Calculated properties

Q: What does r2SCAN+rVV10 give for triclinic C11H19Cl4N3O2Sn [P-1]?
A: The field gradient Vzz (Sn) is 2.65 ×10²¹ V/m² and the field gradient's asymmetry (Sn) is 0.06.

Task: estimate the r2SCAN+U result for GaPuF6 [Fm-3m].
Answer: field gradient Vzz (Ga) -0.99 ×10²¹ V/m², field gradient's asymmetry (Ga) 0.00, quadrupole coupling size (Ga) 4.09 MHz, highest NQR line (Ga) 2.04 MHz, field gradient Vzz (F) 10.6 ×10²¹ V/m² and field gradient's asymmetry (F) 0.01